We ran hybrid DFT (HSE06) on rhombohedral KRbO (space group R-3m) (remark: doubtful) and found that its reciprocal of the direction-averaged inverse hole effective mass is 3.704 m₀.

When rhombohedral ordered Ge0.625Sn0.375 (space group R3m) is calculated with SevenNet-l3i5 (machine-learned potential), the lowest ω_opt(Γ) (< 0 if imaginary) is 34.40 cm⁻¹.

When TaMoN (space group P4/nmm) is calculated with PET-MAD-S 1.6 (machine-learned potential), the E_form is -0.89 eV atom⁻¹.

We ran AM05 on RuSi2 (space group Fm-3m) and found that its cell volume per atom is 14.8 Å³/atom.

We ran DFT (r2SCAN) on RbK2Ag3Sb2 (space group R-3m) and found that its density is 4.772 g cm⁻³, its average nearest-neighbour interatomic distance is 3.094 Å, its lattice parameter a is 6.201 Å, its unit-cell parameter c is 22.91 Å, its average distance between K and its 14 nearest neighbours is 3.750 Å and its average distance between Rb and its 14 nearest neighbours is 4.037 Å.

We ran hybrid DFT (HSE06) on La4Ga4SeS (space group C2/m) and found that its E_form is -1.44 eV atom⁻¹.

When LaAgHgGa2 (space group F222) is calculated with hybrid DFT (HSE06), the theoretical band gap is 0.00 eV.

We ran mBEEF on rhombohedral ordered Ge0.1Sn0.9 (space group R3m) (+3% biaxial strain in the (0001) plane) and found that its theoretical band gap is 0.00 eV.

When Zr3SnH (space group Pm-3m) (on the lattice of Ti3SnH) is calculated with DFT (LDA), the theoretical band gap is 0.00 eV.

When cubic magnesium dioxide (-4.5% biaxial strain in the (001) plane) is calculated with optB88-vdW, the lowest ω_opt(Γ) (< 0 if imaginary) is 203.4 cm⁻¹.

When rhombohedral Al3PdTi2 (space group R-3m) (on the lattice of Zr2PdAl3) is calculated with DFT (r2SCAN), the D(E) averaged from about 0.2 eV below to about 0.2 eV above E_F is 0.497 states/eV per atom, the degree of spin polarisation around E_F is -13.37 % and the largest local spin magnetic moment μ_spin is 1.106 μB.

When tetragonal Zn4Au2Pt3Rh3 (space group I4/mmm) is calculated with DFT-PBEsol, the E_form is -0.27 eV atom⁻¹.